antifluorite magnesium stannide (Fm3̄m); MACE-MPA-0 (machine-learned potential); energy of formation: -0.2 eV/atom; vs expt.: formation enthalpy = -74 kJ/mol (fluorite type, from Mg and grey Sn)
cubic Sc₃ZnC (Pm3̄m); DFT-LDA; energy of formation: -0.4 eV/atom
cubic TiSi (titanium monosilicide) (Fm3̄m); DFT (PBE); energy of formation: -0.4 eV/atom; vs expt.: TiSi (Pnma): formation enthalpy = -39.2 kcal/mol (298 K)
CaHgZnTe3 (P3m1); DFT-LDA; energy of formation: -0.6 eV/atom
Si3NbN4 (Pm-3m); DFT (PBE); energy of formation: 0.2 eV/atom
stishovite (SiO2) (P42/mnm); r2SCAN meta-GGA (remark: doubtful: it includes the strain energy of another functional's geometry); energy of formation: -2.9 eV/atom; vs expt.: formation enthalpy = -874.4 kJ/mol (stishovite, 298 K)
trigonal WMoCSi (P3m1); DFT (PBEsol); energy of formation: -0.1 eV/atom
zinc-blende ZnSe (F-43m); LAK; energy of formation: -0.9 eV/atom; vs expt.: formation enthalpy = -163.2 kJ/mol, or -0.8457 eV/atom (298 K)